Calculations on tetragonal InAcSe₂ in I4₁/amd, No. 141 with HSE06, on optB86b-vdW's cells yield a ΔEg^HSE06 (in-plane strain ε = +1%) of 101 meV.